monoclinic Ga6Al15Si2P19 (Cm, no. 8), pair in the close arrangement by r2SCAN+D4 → energy change ΔE on forming the pair from isolated defects -0.741 eV
trigonal Si35C33O2 (P3, no. 143), distant pair by DFT (PBEsol) (remark: doubtful: the cell isn't fully relaxed) → energy change ΔE on forming the pair from isolated defects 0.639 eV
triclinic Ge23Se (P1, no. 1), pair in the close arrangement by DFT-LDA (remark: doubtful: it includes the strain energy of another functional's geometry) → energy change ΔE on forming the pair from isolated defects -0.691 eV
Cu2As2ClF9 (P1), close pair by TM (remark: not the ground state; doubtful: it includes the strain energy of another functional's geometry) → energy change ΔE on forming the pair from isolated defects -0.362 eV
orthorhombic TiV13Co2 (Imma, no. 74), pair arrangement: intermediate by DFT (r2SCAN) (remark: doubtful: the cells may differ in a second way, such as a distortion that only some of them made, so their differences needn't come from the stated change) → energy change ΔE on forming the pair from isolated defects -0.100 eV
monoclinic Nb3W9S16Cl2Te6 (Cm, no. 8), distant pair by PET-OMAD-S (machine-learned potential) (remark: doubtful: it includes the strain energy of another functional's geometry) → energy change ΔE on forming the pair from isolated defects -1.195 eV
monoclinic Ag4Hg2Sn2S5ClSe2 (Cm, no. 8), distant pair by DFT-LDA (remark: doubtful: it includes the strain energy of another functional's geometry) → energy change ΔE on forming the pair from isolated defects -0.655 eV
triclinic Ag3CdBi8S15 (P1, no. 1), pair arrangement: intermediate by DFT (r2SCAN) (remark: doubtful: the reference from which the result counts may be unsound) → energy change ΔE on forming the pair from isolated defects 0.752 eV
orthorhombic Sc25Cd2N27 (Immm, no. 71), pair in the close arrangement by hybrid DFT (HSE06) (remark: doubtful: it includes the strain energy of another functional's geometry) → energy change ΔE on forming the pair from isolated defects 0.064 eV
tetragonal Ta9VMo6 (P4mm, no. 99), pair arrangement: intermediate by PET-OMat-S (machine-learned potential) → energy change ΔE on forming the pair from isolated defects -0.029 eV
monoclinic RuSi7Ge8 (Cm, no. 8), pair in the close arrangement by hybrid DFT (HSE06) (remark: doubtful: it includes the strain energy of another functional's geometry) → energy change ΔE on forming the pair from isolated defects 0.259 eV
monoclinic Al7GeC4O4 (Cm, no. 8), pair in the close arrangement by DFT (r2SCAN) (remark: doubtful) → energy change ΔE on forming the pair from isolated defects -0.831 eV
triclinic Ba4Mg2AsO5 (P1, no. 1), pair arrangement: intermediate by r2SCAN+D4 (remark: doubtful: it includes the strain energy of another functional's geometry) → energy change ΔE on forming the pair from isolated defects -2.345 eV
triclinic Sr9Al8SnSi18 (P1, no. 1), pair arrangement: intermediate by r2SCAN+SOC (remark: doubtful: it includes the strain energy of another functional's geometry) → energy change ΔE on forming the pair from isolated defects 0.137 eV
Mg2Zn5FeSe4Te4 (P3m1), middle pair by DFT (PBEsol) (remark: doubtful: the cells may differ in a second way, such as a distortion that only some of them made, so their differences needn't come from the stated change) → energy change ΔE on forming the pair from isolated defects -0.002 eV
Be7FeCu8 (Fd-3m), far pair by SOGGA (remark: doubtful) → energy change ΔE on forming the pair from isolated defects 0.214 eV
triclinic Fe3Nb3SO11 (P1, no. 1), pair in the close arrangement by MACE-MPA-0 (machine-learned potential) (remark: not the ground state; doubtful: the cells may differ in a second way, such as a distortion that only some of them made, so their differences needn't come from the stated change) → energy change ΔE on forming the pair from isolated defects -0.808 eV
triclinic Ge7SbSSe6Te (P1, no. 1), distant pair by optB88-vdW (remark: doubtful: it includes the strain energy of another functional's geometry) → energy change ΔE on forming the pair from isolated defects -0.033 eV
orthorhombic Pd11SiIn4 (Immm, no. 71), pair arrangement: intermediate by DFT (r2SCAN) (remark: doubtful) → energy change ΔE on forming the pair from isolated defects -0.625 eV
PdW15 (R-3m), far pair by r2SCAN+SOC (remark: doubtful: it includes the strain energy of another functional's geometry) → energy change ΔE on forming the pair from isolated defects -0.051 eV
monoclinic NbZn7Se8 (Cm, no. 8), pair in the close arrangement by PET-OMat-S (machine-learned potential) → energy change ΔE on forming the pair from isolated defects -0.067 eV
Ba4BO7 (P1), far pair by DFT (r2SCAN) (remark: doubtful: the cell, or its vacuum, may be too small for this result) → energy change ΔE on forming the pair from isolated defects -0.673 eV
HfSc8Ge3N3 (P1), close pair by hybrid DFT (HSE06) (remark: doubtful: it includes the strain energy of another functional's geometry) → energy change ΔE on forming the pair from isolated defects 0.291 eV
monoclinic WSi7GeC7 (Cm, no. 8), pair arrangement: intermediate by DFT (PBEsol) (remark: doubtful: the cells may differ in a second way, such as a distortion that only some of them made, so their differences needn't come from the stated change) → energy change ΔE on forming the pair from isolated defects -1.351 eV